DFT results

[PBE0-D3(BJ)/SMD//B3LYP-D4] aqueous Si–Ge oxidation reaction between Cl2 and the Si(GeH3)(OH)2–GeH3 molecular cluster model of SiGe, concerted oxidation with 3 additional explicit waters, etchant concentration 1 mol L⁻¹ (remark: this method missed its lab check; the change with temperature is unreliable; ωB97M-V's barriers for Ge and SiGe are far above those from measured etch rates): lg(k/s⁻¹) per bond from Eyring theory at 80 °C and c(etchant) = 1 mol/L = 3.2
[LC-ωPBE-D3(BJ)/SMD//B3LYP-D4] the aqueous cleavage of the Si-N bond of Si(NH2)2F-NHSiH3 (a cluster model of silicon nitride) by F⁻, 3 further explicit waters, etchant at 1 mol/L, associative path (remark: this method missed its lab check; the change with temperature is unreliable; ωB97M-V's Si-N barriers are far below those from measured etch rates): lg(k/s⁻¹) per bond from Eyring theory at 80 °C and c(etchant) = 1 mol/L = 0.1
[ωB97M-V/C-PCM//B3LYP-D4] aqueous cleavage of the Si-H bond of Si(BH3⁻)(SiH3)(OH)-H (a cluster model of silicon with boron) by F⁻, 1 M etchant, 3 more waters treated explicitly, associative channel (remark: this method missed its lab check; the change with temperature is unreliable; continuum solvation is poor at so high a charge): lg(k/s⁻¹) per bond from Eyring theory at 80 °C and c(etchant) = 1 mol/L = -4.8
[LC-ωPBE-D3(BJ)/SMD//B3LYP-D4] aqueous Si(NH2)3-NHCH3 + OH⁻ reaction (Si–N cleavage, SiCN cluster model), 1 M etchant, 3 more waters treated explicitly, associative channel (remark: this method missed its lab check; the change with temperature is unreliable; ωB97M-V's Si-N barriers are far below those from measured etch rates): lg(k/s⁻¹) per bond from Eyring theory at 80 °C and c(etchant) = 1 mol/L = -1.0
[LC-ωPBE-D3(BJ)/SMD//B3LYP-D4] Si–Si bond scission in Si(SiH3)F2-SiH3 (Si cluster model) by aqueous HF in the presence of HCl, with 3 extra water molecules treated explicitly, 1 mol L⁻¹ preassembled etchant, via an associative pathway (remark: this method missed its lab check; the change with temperature is unreliable): log10 of the Eyring rate constant per bond (s⁻¹) at 80 °C and 1 M preassociated etchant = -6.8
[LC-ωPBE-D3(BJ)/SMD//B3LYP-D4] aqueous B(OH)2-NHSiH3 + HF2⁻ reaction (B–N cleavage, SiBN cluster model), 1 M etchant, 3 more waters treated explicitly, associative channel (remark: this method missed its lab check; the change with temperature is unreliable): lg(k/s⁻¹) per bond from Eyring theory at 80 °C and c(etchant) = 1 mol/L = 0.5
[PBE0-D3(BJ)/SMD//B3LYP-D4] aqueous cleavage of the Si-O bond of Si(OH)3-OAs(OH)2 (a cluster model of arsenic-doped oxide) by acid hydrolysis with H3O⁺, 1 M etchant, 3 more waters treated explicitly, associative channel (remark: this method missed its lab check; the change with temperature is unreliable; probably too high, as the hydronium must stay beside the bond): lg(k/s⁻¹) per bond from Eyring theory at 80 °C and c(etchant) = 1 mol/L = 0.0, lg(k/s⁻¹) per bond from Eyring theory at 160 °C and c(etchant) = 1 mol/L = 0.5
[PBE0-D3(BJ)/SMD//B3LYP-D4] aqueous cleavage of the Si-C bond of Si(OH)3-CH2OH (a cluster model of a low-k film, as made or after a plasma) by HF, 1 M etchant, 3 more waters treated explicitly, associative channel (remark: this method missed its lab check; the change with temperature is unreliable): lg(k/s⁻¹) per bond from Eyring theory at 80 °C and c(etchant) = 1 mol/L = -10.5